First-principles data

unsupported (011) nanosheet comprising 8 cationic layers of m-ZrO2 (P21/c), with 1 × (2 N in place of 3 O) per side per cell, in-plane cell area 38 Å²
functional: HSE06 on r2SCAN+rVV10 geometries
remark: not checked against measurements
surface energy per unit area (mean of both faces, relative to the crystal and free NH3 and H2O at 0 K): 3.4 J/m²
total energy referenced to the monoclinic (P21/c) bulk crystal and isolated NH3 and H2O at T = 0 K: 1012.0 meV per cation
substitution energy relative to the bare film per 3 O replaced with 2 N, with NH3 as reactant and H2O as product (negative if favourable): 4.578 eV
size of the vacuum-level shift from one face to the other: 0.00 eV
ionization energy shift with respect to the bare film (referenced to the bulk band edge, average of both faces): -0.52 eV

slab model of the orthorhombic Pca21 HfO2 (011) surface (free-standing, 8 cation layers), polar c axis, 1 O²⁻ moved from the negative face to the positive face per 1×2 surface supercell of 74 Å²
functional: r2SCAN on r2SCAN+rVV10 geometries
remark: not checked against measurements
surface energy per unit area (mean of both faces): 1.7 J/m²
ΔE_tot w.r.t. the bulk P21/c phase: 563.3 meV per cation
total energy of the corresponding bulk phase relative to the bulk m-phase (P21/c): 61.7 meV per cation
electron potential energy in vacuum outside the positive polar surface minus that outside the negative one: -0.23 eV